DFT results

compound  space group  method  volume per atom [Å³ per atom]
tetragonal V₂TiSi₂  P4/mbm  r2SCAN  13.6